Calculated properties

intermetallic Li<sub>2</sub>ThPt<sub>2</sub> [R-3m, no. 166] by DFT (r2SCAN) -> magnetic moment 0.0 μB/atom